Simulation summary

Within RPBE ΔSCF on r2SCAN+rVV10 geometries, an O atom (in O2S; bonded to S, and to Cu of the surface; one of 2 alike) of reacted SO2Cl2 (split into O2S (on Cu) and 2 × Cl (on Cu)) on bare Cu(111) (coverage 1.14 per nm²) (remark: its lab check passed, but had no case like this; other products may be lower) is found to have an O 1s core-level binding energy (CLBE, Fermi-level reference, aligned to one measured peak) of 530.75 eV.